trigonal Sc2Ge2Se5 [P-3m1] was studied in DFT-PBE (remark: doubtful: it includes the strain energy of another functional's geometry), where its formation enthalpy equals -0.99 eV per atom.